formula & symmetry & method & heat of formation [eV atom⁻¹] & lab value \\
\hline
Zr$_2$Sc$_3$S$_8$ & C2/m, #12 & DFT-r2SCAN & -1.96 & - \\
Ta$_{12}$P$_7$ & P$\bar{6}$, #174 & DFT-r2SCAN & -0.81 & - \\
Zn$_2$La$_{13}$ & P$\bar{1}$, #2 & DFT-r2SCAN & -0.08 & - \\
TlMnTeO6 & P312, trigonal & DFT-r2SCAN & -1.31 & - \\
SnU$_3$Cs$_3$S$_8$ & R$\bar{3}$m, #166 & r2SCAN+rVV10 & -1.60 & - \\
MnZr$_2$Sc & I4/mmm, #139 & DFT-r2SCAN & 0.03 & - \\
Au$_5$Pd$_5$V$_2$ & P$\bar{1}$, #2 & DFT-r2SCAN & -0.17 & - \\
K2FeSnCl6 & P-1 & r2SCAN+U+rVV10 & -1.59 & - \\
SrSeO$_3$ & P2$_1$/c, #14 & r2SCAN+rVV10 & -2.04 & SrSeO3 (phase not stated): formation enthalpy = -250.4 kcal/mol (298 K) \\
AlPtO$_2$ & R$\bar{3}$m, #166 & DFT-r2SCAN & -2.20 & - \\
Ni$_4$Ca$_2$SbAs$_3$ & P$\bar{4}$m2, #115 & DFT-r2SCAN & -0.64 & - \\
TmH$_2$Cl & R$\bar{3}$m, #166 & r2SCAN+rVV10 & -1.46 & - \\